Computed values

r2SCAN gives Nb2Cr3Mn [R-3m] an interband part of Im ε(ω) at a photon energy of 0.5 eV of 61, an interband part of Im ε(ω) at a photon energy of 0.75 eV of 52, an interband part of Im ε(ω) at a photon energy of 1 eV of 42, an interband part of Im ε(ω) at a photon energy of 1.25 eV of 36, an interband part of Im ε(ω) at a photon energy of 1.5 eV of 37 and an interband part of Im ε(ω) at a photon energy of 2 eV of 37.
r2SCAN+U predicts that SnAmCrEuO6 [F-43m] has an unscreened intraband plasma energy of 0.81 eV, a position of the lowest plasmon resonance of 0.72 eV, a transparency window width above the plasmon energy of 2.68 eV, a fraction of incident sunlight absorbed by an opaque specimen of 86 %, a daylight transmittance of a 10 nm film of 93 % and an interband ε2 averaged over 800–2500 nm of 0.67.
r2SCAN+U gives Mn2NiO4 [Fdd2] an effective mass of electrons of 1.40 m_e.
r2SCAN predicts that Ga2Mg2Ca2Sr [R-3m] has a shear modulus μ of 24.3 GPa, a Young modulus of 57.6 GPa, a Poisson's ratio of 0.19, a ρ of 2.97 g cm⁻³, a K of 29.5 GPa and an elastic anisotropy index Aᵁ of 0.32.